BaCaTe2 [R-3m] / HSE06 / volume 37.8 Å³/atom